{"compound": "theta-aluminium oxide", "system": "V_O-Hᵢ pair, charge 0, spin 1/2, on the O site with 3 Al at a mean 1.79 Å, about Cs symmetry, nucleus: Al with 6 O at 1.85 to 2.00 Å, 3.25 Å from the atom with the most spin, mean of 2 alike", "method": "HSE06", "remark": "this charge is never the stable one; the isotropic part lacks core polarization", "principal ²⁷Al hyperfine value (smallest in size) [MHz]": 16.1, "principal ²⁷Al hyperfine value (middle in size) [MHz]": 16.1, "principal ²⁷Al hyperfine value (largest in size) [MHz]": 19.6}
{"compound": "wurtzite aluminum nitride", "system": "Ge_Al-V_Al pair, charge 0, spin 1, about C1 symmetry, nucleus: Al with 4 N at 1.87 to 1.92 Å, 4.59 Å from the atom with the most spin", "method": "HSE06", "remark": "the isotropic part lacks core polarization", "principal ²⁷Al hyperfine value (smallest in size) [MHz]": -12.9, "principal ²⁷Al hyperfine value (middle in size) [MHz]": -14.1, "principal ²⁷Al hyperfine value (largest in size) [MHz]": -14.3}